At the HSE06 on r²SCAN geometries level, an In atom (bonded to 5 O; 3.99 Å from the defect) at an O vacancy (charge 0; the missing O was bonded to 1 In, 1 Ga and 2 Zn; nearest metals In at 1.9 Å, Zn at 2.0 Å, Zn at 2.2 Å, Ga at 2.3 Å and Zn at 3.6 Å) in amorphous InGaZnO4 with a low mass density of 5.53 g cm⁻³ (remark: such values missed their lab check, which had only other elements; a learned potential made the glass) shows a quadrupole coupling C_Q of ¹¹⁵In of 94 MHz. At the HSE06 on r²SCAN geometries level, an In atom (bonded to 5 O; 3.18 Å from the defect) at interstitial H (charge +1; as a hydroxyl; nearest metals Zn at 2.2 Å, Zn at 2.4 Å, Zn at 2.4 Å, Ga at 2.6 Å and Zn at 2.8 Å) in amorphous oxide with a metal composition of In:Ga:Zn = 1:3:6 (remark: such values missed their lab check, which had only other elements; a learned potential made the glass; includes a lasting rearrangement of the glass) shows a quadrupole coupling C_Q of ¹¹⁵In of 274 MHz. At the LAK on r²SCAN geometries level, an In atom (bonded to 5 O; to 6 O without the defect; 2.55 Å from the defect) at an O vacancy holding one H (charge +1; as H on metal; the missing O was bonded to 1 In, 1 Ga and 2 Zn; nearest metals Ga at 1.8 Å, Zn at 2.0 Å, Zn at 2.4 Å, In at 2.6 Å and Zn at 3.5 Å) in amorphous oxide with a metal composition of In:Ga:Zn = 2:1:3 (remark: such values missed their lab check, which had only other elements; a learned potential made the glass) shows a quadrupole coupling C_Q of ¹¹⁵In of 243 MHz. At the HSE06 on r²SCAN geometries level, an In atom (bonded to 5 O; 3.78 Å from the defect) at an O vacancy (charge +2; the missing O was bonded to 3 In and 1 Zn; nearest metals In at 2.3 Å, In at 2.4 Å, In at 2.4 Å, Zn at 2.7 Å and Ga at 3.6 Å) in amorphous oxide with a metal composition of In:Ga:Zn = 4:1:1 (remark: such values missed their lab check, which had only other elements; a learned potential made the glass; includes a lasting rearrangement of the glass) shows a quadrupole coupling C_Q of ¹¹⁵In of 308 MHz.